Calculated properties

With LC-ωPBE-D3(BJ)/SMD//B3LYP-D4, we obtain for the aqueous cleavage of the Si-Si bond of SiH(OH)-Si on an edge of a ten-atom cage cut from silicon and capped with H, as on a (100) face (a cluster model of silicon) by acid hydrolysis with H3O⁺ (3 further explicit waters, etchant at 1 mol/L, direct path with no adduct) (remark: this method missed its lab check; probably too high, as the hydronium must stay beside the bond) a ΔG‡ at 25 °C (maximum rise in G from the reactants or any prior minimum) of 152.0 kJ mol⁻¹ and a base-10 logarithm of the per-bond Eyring rate in s⁻¹ at 25 °C and an etchant concentration of 1 mol L⁻¹ of -13.8.

Calculations on the aqueous oxidation of the Si-P bond of SiH2(OH)-PH2 (a cluster model of phosphorus-doped silicon) by H2O2 with HCl (3 further explicit waters, etchant at 1 mol/L, its parts already together, a second alternative to the lowest path found, multistep oxidation) with DLPNO-CCSD(T)/CBS//B3LYP-D4 plus ωB97M-V/SMD solvation (remark: this method missed its lab check) yield a ΔG‡ at 25 °C (maximum rise in G from the reactants or any prior minimum) of 88.0 kJ mol⁻¹.

With r²SCAN-D4/SMD//B3LYP-D4, we obtain for the aqueous cleavage of the Ge-Ge bond of GeH3-GeH3 (a cluster model of germanium) by OH⁻ with N(CH3)4⁺ (3 further explicit waters, etchant at 1 mol/L, its parts already together, direct path with no adduct) (remark: this method missed its lab check; a structure keeps a stray imaginary mode; ωB97M-V's barriers for Ge and SiGe are far above those from measured etch rates) a ΔG‡ at 25 °C (maximum rise in G from the reactants or any prior minimum) of 89.5 kJ mol⁻¹ and a base-10 logarithm of the per-bond Eyring rate in s⁻¹ at 25 °C and a pre-associated etchant concentration of 1 mol L⁻¹ of -2.9.

With DLPNO-CCSD(T)/CBS//B3LYP-D4 plus ωB97M-V/SMD solvation, we obtain for the cleavage of the Si–Si bond in the Si cluster model SiF3-SiH2SiH3 by aqueous F⁻ (3 further explicit waters, etchant at 1 mol/L, associative path) (remark: this method missed its lab check) a ΔG‡ at 25 °C (maximum rise in G from the reactants or any prior minimum) of 75.9 kJ mol⁻¹ and a base-10 logarithm of the per-bond Eyring rate in s⁻¹ at 25 °C and an etchant concentration of 1 mol L⁻¹ of -0.5.

Calculations on the Zr-N bond-breaking reaction in wet etching of an oxidized zirconium nitride surface (modeled as the cluster Zr(OH)3-NH2) by aqueous H3PO4 (3 further explicit waters, etchant at 1 mol/L, an alternative to the lowest path found, a path on which the metal first binds the new group) with PBE0-D3(BJ)/SMD//B3LYP-D4 (remark: this method missed its lab check; the metal has fewer neighbors than in many solids, so may react far more easily than its film; the metal may hold too few waters; ωB97M-V's barriers on metals are below measured ones) yield a ΔG‡ at 25 °C (maximum rise in G from the reactants or any prior minimum) of 61.4 kJ mol⁻¹.

With ωB97M-V/SMD//B3LYP-D4, we obtain for the aqueous cleavage of the Ge-Si bond of Ge(SiH3)2(OH)-SiH3 (a cluster model of SiGe) by F⁻ with NH4⁺ (3 further explicit waters, etchant at 1 mol/L, its parts already together, direct path with no adduct) (remark: this method missed its lab check; rough, as its top isn't a saddle; ωB97M-V's barriers for Ge and SiGe are far above those from measured etch rates) a ΔG‡ at 25 °C (maximum rise in G from the reactants or any prior minimum) of 144.9 kJ mol⁻¹ and a base-10 logarithm of the per-bond Eyring rate in s⁻¹ at 25 °C and a pre-associated etchant concentration of 1 mol L⁻¹ of -12.6.

With r²SCAN-D4/SMD//B3LYP-D4, we obtain for the aqueous cleavage of the Ge-Si bond of Ge(OH)2-Si on an edge of a ten-atom cage cut from silicon and capped with H, as on a (100) face, with Si elsewhere (a cluster model of SiGe) by HF (3 further explicit waters, etchant at 1 mol/L, an alternative to the lowest path found, associative path) (remark: this method missed its lab check; ωB97M-V's barriers for Ge and SiGe are far above those from measured etch rates) a ΔG‡ at 25 °C (maximum rise in G from the reactants or any prior minimum) of 122.0 kJ mol⁻¹.

Calculations on aqueous F⁻ attack on the Si-H bond of SiH2(SiH3)-H, a cluster model of silicon, in the presence of NH4⁺ (3 further explicit waters, etchant at 1 mol/L, its parts already together, associative path) with ωB97M-V/C-PCM//B3LYP-D4 (remark: this method missed its lab check) yield a ΔG‡ at 25 °C (maximum rise in G from the reactants or any prior minimum) of 90.7 kJ mol⁻¹ and a base-10 logarithm of the per-bond Eyring rate in s⁻¹ at 25 °C and a pre-associated etchant concentration of 1 mol L⁻¹ of -3.1.

Calculations on the aqueous cleavage of the Ge-O bond of Ge(GeH3)2(OH)-OGeH3 (a cluster model of germanium's native oxide) by acid hydrolysis with H3O⁺ (3 further explicit waters, etchant at 1 mol/L, associative path) with LC-ωPBE-D3(BJ)/SMD//B3LYP-D4 (remark: this method missed its lab check) yield a ΔG‡ at 25 °C (maximum rise in G from the reactants or any prior minimum) of 36.3 kJ mol⁻¹ and a base-10 logarithm of the per-bond Eyring rate in s⁻¹ at 25 °C and an etchant concentration of 1 mol L⁻¹ of 6.4.

With r²SCAN-D4/SMD//B3LYP-D4, we obtain for the aqueous cleavage of the Ti-O bond of Ti(OH)3-OTi(OH)3 (a cluster model of TiO2) by OH⁻ (4 further explicit waters, etchant at 1 mol/L, hydrolysis) (remark: this method missed its lab check; the metal has fewer neighbors than in many solids, so may react far more easily than its film; the metal may hold too few waters; ωB97M-V's barriers on metals are below measured ones; forms with a further bridge, which can be much lower, were left out) a ΔG‡ at 25 °C (maximum rise in G from the reactants or any prior minimum) of 41.7 kJ mol⁻¹ and a base-10 logarithm of the per-bond Eyring rate in s⁻¹ at 25 °C and an etchant concentration of 1 mol L⁻¹ of 5.5.

With LC-ωPBE-D3(BJ)/SMD//B3LYP-D4, we obtain for aqueous-phase Si–O bond scission by H3PO4 + H3O⁺ in the SiO2 model cluster Si(OSiH3)2(OH)-OH (3 further explicit waters, etchant at 1 mol/L, its parts already together, associative path) (remark: this method missed its lab check) a ΔG‡ at 25 °C (maximum rise in G from the reactants or any prior minimum) of 69.2 kJ mol⁻¹ and a base-10 logarithm of the per-bond Eyring rate in s⁻¹ at 25 °C and a pre-associated etchant concentration of 1 mol L⁻¹ of 0.7.

With PBE0-D3(BJ)/SMD//B3LYP-D4, we obtain for HF attack on a SiF3-N(CH3)2 cluster representing SiCN with Si–N bond rupture in aqueous medium (3 further explicit waters, etchant at 1 mol/L, associative path) (remark: this method missed its lab check; rough, as its top isn't a saddle; ωB97M-V's Si-N barriers are far below those from measured etch rates) a ΔG‡ at 25 °C (maximum rise in G from the reactants or any prior minimum) of 55.6 kJ mol⁻¹ and a base-10 logarithm of the per-bond Eyring rate in s⁻¹ at 25 °C and an etchant concentration of 1 mol L⁻¹ of 3.0.

Calculations on the cleavage of the Si–H bond in the silicon cluster model Si(SiH3)3–H by HF in aqueous solution (2 further explicit waters, etchant at 1 mol/L, an alternative to the lowest path found, direct path with no adduct) with DLPNO-CCSD(T)/CBS//B3LYP-D4 plus ωB97M-V/SMD solvation (remark: this method missed its lab check) yield a ΔG‡ at 25 °C (maximum rise in G from the reactants or any prior minimum) of 159.7 kJ mol⁻¹.

With PBE0-D3(BJ)/SMD//B3LYP-D4, we obtain for the Ti-N bond-breaking reaction in wet etching of an oxidized titanium nitride surface (modeled as the cluster TiF3-NH2) by aqueous H3PO4 (3 further explicit waters, etchant at 1 mol/L, a path on which the metal first binds the new group) (remark: this method missed its lab check; the metal has fewer neighbors than in many solids, so may react far more easily than its film; the metal may hold too few waters; ωB97M-V's barriers on metals are below measured ones) a ΔG‡ at 25 °C (maximum rise in G from the reactants or any prior minimum) of 46.0 kJ mol⁻¹ and a base-10 logarithm of the per-bond Eyring rate in s⁻¹ at 25 °C and an etchant concentration of 1 mol L⁻¹ of 4.7.

With ωB97M-V/SMD//B3LYP-D4, we obtain for Si-C bond breaking by the HF/H3O⁺ pair in the water-solvated Si(OSiH3)2(OH)-CH3 cluster model of a low-dielectric-constant organosilicate (3 further explicit waters, etchant at 1 mol/L, its parts already together, associative path) (remark: this method missed its lab check) a ΔG‡ at 25 °C (maximum rise in G from the reactants or any prior minimum) of 164.6 kJ mol⁻¹ and a base-10 logarithm of the per-bond Eyring rate in s⁻¹ at 25 °C and a pre-associated etchant concentration of 1 mol L⁻¹ of -16.0.

With PBE0-D3(BJ)/SMD//B3LYP-D4, we obtain for the Si(NH2)2(OH)-NHSiH3 + H3O⁺ acid hydrolysis reaction in water (Si–N cleavage, silicon nitride cluster model) (6 further explicit waters, etchant at 1 mol/L, associative path) (remark: this method missed its lab check; probably overstates the barrier, as another protonated group would leave first; ωB97M-V's Si-N barriers are far below those from measured etch rates) a ΔG‡ at 25 °C (maximum rise in G from the reactants or any prior minimum) of 59.2 kJ mol⁻¹ and a base-10 logarithm of the per-bond Eyring rate in s⁻¹ at 25 °C and an etchant concentration of 1 mol L⁻¹ of 2.4.

With r²SCAN-D4/SMD//B3LYP-D4, we obtain for the aqueous oxidation of the Si-C bond of Si(OSiH3)2(OH)-CH3 (a cluster model of a low-k organosilicate) by peracetic acid (3 further explicit waters, etchant at 1 mol/L, multistep oxidation) (remark: this method missed its lab check) a ΔG‡ at 25 °C (maximum rise in G from the reactants or any prior minimum) of 97.1 kJ mol⁻¹ and a base-10 logarithm of the per-bond Eyring rate in s⁻¹ at 25 °C and an etchant concentration of 1 mol L⁻¹ of -4.2.

Calculations on the aqueous cleavage of the Si-N bond of Si(OSiH3)2(NH2)-NHSiH3 (a cluster model of silicon oxynitride) by two HF (3 further explicit waters, etchant at 1 mol/L, its parts already together, associative path) with LC-ωPBE-D3(BJ)/SMD//B3LYP-D4 (remark: this method missed its lab check; probably overstates the barrier, as another protonated group would leave first; rough, as its top isn't a saddle; ωB97M-V's Si-N barriers are far below those from measured etch rates) yield a ΔG‡ at 25 °C (maximum rise in G from the reactants or any prior minimum) of 28.4 kJ mol⁻¹ and a base-10 logarithm of the per-bond Eyring rate in s⁻¹ at 25 °C and a pre-associated etchant concentration of 1 mol L⁻¹ of 7.8.

With ωB97M-V/C-PCM//B3LYP-D4, we obtain for OH⁻-induced splitting of SiF3-N(CH3)2 (SiCN model cluster) at its Si–N bond under aqueous conditions (3 further explicit waters, etchant at 1 mol/L, associative path) (remark: this method missed its lab check; ωB97M-V's Si-N barriers are far below those from measured etch rates) a ΔG‡ at 25 °C (maximum rise in G from the reactants or any prior minimum) of 46.7 kJ mol⁻¹ and a base-10 logarithm of the per-bond Eyring rate in s⁻¹ at 25 °C and an etchant concentration of 1 mol L⁻¹ of 4.6.

Calculations on OH⁻-induced splitting of AlCl2(H2O)-PH2 (AlP model cluster) at its Al–P bond under aqueous conditions (3 further explicit waters, etchant at 1 mol/L, hydrolysis) with r²SCAN-D4/SMD//B3LYP-D4 (remark: this method missed its lab check; a lower path may exist; the metal has fewer neighbors than in many solids, so may react far more easily than its film; the metal may hold too few waters; ωB97M-V's barriers on metals are below measured ones) yield a ΔG‡ at 25 °C (maximum rise in G from the reactants or any prior minimum) of 44.2 kJ mol⁻¹ and a base-10 logarithm of the per-bond Eyring rate in s⁻¹ at 25 °C and an etchant concentration of 1 mol L⁻¹ of 5.1.

Calculations on HF attack on a Si(OH)F2-OSiH3 cluster representing SiO2 with Si–O bond rupture in aqueous medium (6 further explicit waters, etchant at 1 mol/L, associative path) with ωB97M-V/SMD//B3LYP-D4 (remark: this method missed its lab check) yield a ΔG‡ at 25 °C (maximum rise in G from the reactants or any prior minimum) of 35.7 kJ mol⁻¹, a base-10 logarithm of the per-bond Eyring rate in s⁻¹ at 25 °C and an etchant concentration of 1 mol L⁻¹ of 6.5 and an Eyring log(k2/M⁻¹ s⁻¹) per bond at 25 °C and infinite dilution of 6.5.

Calculations on the aqueous cleavage of the Zr-N bond of ZrF3-NHZr(OH)3 (a cluster model of the oxidised surface of a nitride of Zr) by OH⁻ (3 further explicit waters, etchant at 1 mol/L, hydrolysis) with ωB97M-V/SMD//B3LYP-D4 (remark: this method missed its lab check; the metal has fewer neighbors than in many solids, so may react far more easily than its film; the metal may hold too few waters; ωB97M-V's barriers on metals are below measured ones; forms with a further bridge, which can be much lower, were left out) yield a ΔG‡ at 25 °C (maximum rise in G from the reactants or any prior minimum) of 81.9 kJ mol⁻¹ and a base-10 logarithm of the per-bond Eyring rate in s⁻¹ at 25 °C and an etchant concentration of 1 mol L⁻¹ of -1.6.

Calculations on Si–Si oxidation by ClO⁻(aq) in silicon modeled as the Si(SiH3)3-SiH3 cluster (3 further explicit waters, etchant at 1 mol/L, multistep oxidation) with ωB97M-V/SMD//B3LYP-D4 (remark: this method missed its lab check; only the oxidant's O transfer was searched, and its Cl transfer may be much faster) yield a ΔG‡ at 25 °C (maximum rise in G from the reactants or any prior minimum) of 53.7 kJ mol⁻¹, a base-10 logarithm of the per-bond Eyring rate in s⁻¹ at 25 °C and an etchant concentration of 1 mol L⁻¹ of 3.4 and an Eyring log(k2/M⁻¹ s⁻¹) per bond at 25 °C and infinite dilution of 3.4.

Calculations on the aqueous oxidation of the Si-As bond of SiH2(OH)-AsH2 (a cluster model of arsenic-doped silicon) by peracetic acid with HF (3 further explicit waters, etchant at 1 mol/L, its parts already together, multistep oxidation) with ωB97M-V/SMD//B3LYP-D4 (remark: this method missed its lab check) yield a ΔG‡ at 25 °C (maximum rise in G from the reactants or any prior minimum) of 87.8 kJ mol⁻¹ and a base-10 logarithm of the per-bond Eyring rate in s⁻¹ at 25 °C and a pre-associated etchant concentration of 1 mol L⁻¹ of -2.6.